The reaction In-O + H2O → In-OH + H-O of one molecule with one In-O bond in amorphous InGaZnO4 (at one 2.19 Å bond picked as typical, with the attacked In bonded to 6 O, and the leaving O to 4 In at angles of 108°, 112° and 139° to the bond, at the transition state) was studied in r²SCAN+rVV10 (remark: a learned potential made the glass; the attacked bond doesn't fully break), where its net Bader charge of the indium atom under attack equals 1.99 e, its AIM charge on the departing oxygen atom equals -1.32 e, its partial charge (Bader) on the molecule's O equals -1.33 e and its atoms-in-molecules (AIM) net charge of the transferred hydrogen equals 0.62 e.